Computed values

crystal, symmetry, system, experiment, functional, computed bandgap [eV]
Ir2BiAsS2, P21, -, -, GGA-PBEsol, 0.83
Ba4LiAg3Hf2S10, P1, -, -, mBEEF, 1.10
CdHg4Se4Te, I-4m2, "(100) surface, 8.8 Å film", -, SCAN+rVV10, 0.64
tetragonal Sb2SiZn(110) surface, "I-42d, #122", film 10.7 angstroms in thickness, -, r²SCAN, 0.36
Mo2ReSSe5, Cm, "sheet, 2 layers", -, HSE06+D3(BJ), 0.00
monoclinic AgO2Pd, "P2/m, #10", -, -, HSE, 1.20
tetragonal LuPb2(101) surface, "I4/mmm, #139", film 3.6 angstroms in thickness, -, HSE, 0.00
orthorhombic Pt2Si2TiZr(010) surface, "Pmc21, #26", film 7.4 angstroms in thickness, -, rev-vdW-DF2, 0.00
rhombohedral PtSe6Sn2, "R-3, #148", -, -, LDA (VWN), 0.70
CsRbLi2SiO4, P-1, -, -, HSE, 5.90
Ti3Nb, Amm2, "(010) surface, 9.5 Å film", "bulk Ti3Nb (phase not stated): band gap 0 eV (a metal, no gap)", HSE, 0.00
MgYScPd3, I4/mmm, -, -, WC, 0.00
hexagonal Cu2Ga3Sc, "P6/mmm, #191", -, -, HSE, 0.00
monoclinic S4SnV(001) surface, "P21/c, #14", film 6.2 angstroms in thickness, -, HSE, 1.73
Co2FeIn, Immm, -, -, r²SCAN, 0.00
Y2Au2Sn, P42/mnm, "(101) surface, 10.7 Å film", -, GGA-PBEsol, 0.00
ScTiNi2, P4/mmm, -, -, GGA-PBEsol, 0.00
cubic PSr2(001) surface, "Fd-3m, #227", film 9.3 angstroms in thickness, -, HSE, 0.00
orthorhombic IrMo4RuW2, "Pmmm, #47", -, -, TPSS, 0.00
hexagonal Al3RhSc3Sn2(10-10) surface, "P-62m, #189", film 12.0 angstroms in thickness, -, HSE, 0.00
orthorhombic InScTe3, "Cmc21, #36", "2D sheet, 1L", -, HSE, 1.27
Ti2TaSi2, P4/mbm, -, -, AM05, 0.00
monoclinic GaO3Sc(001) surface, "C2/c, #15", film 7.9 angstroms in thickness, -, HSE, 4.60
tetragonal Ga2TiZr2(101) surface, "P4/mbm, #127", film 11.6 angstroms in thickness, -, HISS, 0.00